Simulation summary

Formula & Case & Method & Remark & Result \\
\hline
BaZrO₃ perovskite with 2 Gd on Ba sites and 1 barium vacancy per 8 f.u. & lowest-energy ordering among those sampled, stress-free, SG Pmm2, pseudocubic lattice parameters a ≤ b ≤ c, single domain at 0 K under clamped (fixed-strain) conditions & GGA-PBEsol & not checked against measurements; the cell is polar, so this may be a frozen ferroelectric's response & permittivity between fields of ±1 MV/cm (along c) 34.9; polarization induced by 1 MV/cm (along c) 3.00 μC/cm²; energy density stored at 1 MV/cm (along c) 1.49 J/cm³ \\
(Ga + Mo)-doped rutile TiO₂ (16-f.u. cell, Ti sites substituted with 2 Ga and 1 Mo) & lowest-energy configuration found, relaxed at zero stress, space group Cm, ideal rutile axes a ≤ b, single domain, clamped, 0 K & r2SCAN+rVV10 with PBEsol's Born charges and ε∞ & this method missed its lab check; functionals disagree on whether it's polar; the cell is polar, so this may be a frozen ferroelectric's response; undoped rutile TiO2 comes out much too soft & permittivity between fields of ±1 MV/cm (along c) 197; polarization induced by 1 MV/cm (along c, in the stiffer sense) 15.56 μC/cm²; energy density stored at 1 MV/cm (along c, in the stiffer sense) 6.96 J/cm³; polarization induced by 1 MV/cm (along c, in the softer sense) 19.15 μC/cm²; energy density stored at 1 MV/cm (along c, in the softer sense) 8.89 J/cm³ \\
(Nd, Al) co-substituted perovskite CaTiO₃ (6 Nd on Ca sites and 6 Al on Ti sites per 8 formula units) & single SQS cell, no applied stress, space group Pm, pseudocubic a ≤ b ≤ c, one domain, 0 K, clamped lattice & r2SCAN+rVV10 with PBEsol's Born charges and ε∞ & not checked against measurements; r2SCAN+rVV10 overestimates undoped CaTiO3's permittivity & permittivity between fields of ±1 MV/cm (along a) 31.0; polarization induced by 1 MV/cm (along a) 2.65 μC/cm²; energy density stored at 1 MV/cm (along a) 1.32 J/cm³ \\
anatase TiO2 with 1 B for Ti and 1 F for O in 16 formula units & lowest arrangement found, stress-free, space group P1, the ideal anatase cell's axes a ≤ b, single domain at 0 K and fixed strain & r2SCAN+rVV10 with PBEsol's Born charges and ε∞ & this method missed its lab check; the cell is polar, so this may be a frozen ferroelectric's response & permittivity between fields of ±1 MV/cm (along a) 53.6; polarization induced by 1 MV/cm (along a, in the stiffer sense) 4.58 μC/cm²; energy density stored at 1 MV/cm (along a, in the stiffer sense) 2.27 J/cm³; polarization induced by 1 MV/cm (along a, in the softer sense) 4.73 μC/cm²; energy density stored at 1 MV/cm (along a, in the softer sense) 2.35 J/cm³ \\
16-formula-unit rock-salt MgO supercell with 1 B_Mg and 1 N_O & lowest-energy ordering found, stress-free Cm structure, pseudocubic setting with a ≤ b ≤ c, clamped single-domain response at 0 K & DFT-LDA & not checked against measurements; r2SCAN+rVV10 misses the rise in permittivity seen in real (Be,Mg)O films & permittivity between fields of ±1 MV/cm (along c) 9.92; polarization induced by 1 MV/cm (along c, in the stiffer sense) 0.79 μC/cm²; energy density stored at 1 MV/cm (along c, in the stiffer sense) 0.39 J/cm³; polarization induced by 1 MV/cm (along c, in the softer sense) 0.79 μC/cm²; energy density stored at 1 MV/cm (along c, in the softer sense) 0.40 J/cm³ \\
rock-salt SrO with 1 Be for Sr in 16 formula units & stress-free, space group R3m, pseudocubic axes a ≤ b ≤ c, single domain at 0 K and fixed strain & DFT-LDA & not checked against measurements & permittivity between fields of ±1 MV/cm (along c) 16.5; polarization induced by 1 MV/cm (along c, in the stiffer sense) 1.37 μC/cm²; energy density stored at 1 MV/cm (along c, in the stiffer sense) 0.68 J/cm³; polarization induced by 1 MV/cm (along c, in the softer sense) 1.37 μC/cm²; energy density stored at 1 MV/cm (along c, in the softer sense) 0.69 J/cm³ \\
(Sr, Hf) co-substituted perovskite BaTiO₃ (4 Sr on Ba sites and 4 Hf on Ti sites per 8 formula units) & single SQS cell clamped at its stress-free shape and volume, P1 space group, pseudocubic setting with a ≤ b ≤ c, one domain, T = 0 K & r2SCAN+rVV10 with PBEsol's Born charges and ε∞ & this method missed its lab check; the cell is polar, so this may be a frozen ferroelectric's response & permittivity between fields of ±1 MV/cm (along b) 55.3; polarization induced by 1 MV/cm (along b, in the stiffer sense) 4.67 μC/cm²; energy density stored at 1 MV/cm (along b, in the stiffer sense) 2.30 J/cm³; polarization induced by 1 MV/cm (along b, in the softer sense) 4.94 μC/cm²; energy density stored at 1 MV/cm (along b, in the softer sense) 2.47 J/cm³ \\
perovskite SrZrO3 with 1 In for Zr and 1 Nb for Zr in 8 formula units & lowest arrangement found, stress-free, space group P-1, pseudocubic axes a ≤ b ≤ c, single domain at 0 K and fixed strain & GGA-PBEsol & not checked against measurements & permittivity between fields of ±1 MV/cm (along a) 48.4; polarization induced by 1 MV/cm (along a) 4.20 μC/cm²; energy density stored at 1 MV/cm (along a) 2.08 J/cm³ \\